Calculated properties

According to r2SCAN meta-GGA, the Mg-doped Σ3 (110) twist grain boundary of bcc Mo (solute coverage 1.19 atoms/nm²) (remark: this method missed its lab check; the solute's site lies off the boundary plane) has a segregation energy from its most stable site in bulk Mo (negative if bound) (most stable site) of 0.03 eV.
According to r2SCAN meta-GGA, C diffusion along the coincidence interface of Mo(001) with TiN(001) (domain-matched at 8:9 surface unit cells, 45° twist, TiN carrying strains of -0.7% and -0.7%) (remark: this method missed its lab check; an idealized interface) has a segregation energy from its most stable site in bulk Mo (negative if bound) of -2.25 eV.
According to r2SCAN+rVV10, O diffusion along the metastable form of the coincidence interface of Mo(110) with two sheets of graphene (graphene strained by -0.1% and -2.6% to fit a 16:22 surface-cell match at 6.2° rotation) (remark: the same calculation in r2SCAN missed its lab check; an idealized interface; some host atoms leave their sites in the lowest form; the clean interface may be only metastable) has a segregation energy from its most stable site in bulk Mo (negative if bound) of -3.20 eV.